crystal	symmetry	system	functional	remark	total mass-weighted distortion ΔQ (+2/+1) [amu^½ Å]	maximum ionic displacement between the +2 and +1 charge states [angstrom]
4H-silicon carbide	#186	hydrogen-vacancy pair (H_i–V_C), C(h) site, total magnetization 1 μ_B (q = +2) and 0 μ_B (q = +1), metastable structure at q = +1	HISS	one charge is never the lowest (negative U)	1.86	0.18
HZO	#7	hydrogen-tungsten pair (H_i–W_Hf), net magnetization 1 μB (q = +2), 2 μB (q = +1), metastable geometry for q = +2	r2SCAN meta-GGA	the pair isn't bound at some charges	1.28	0.09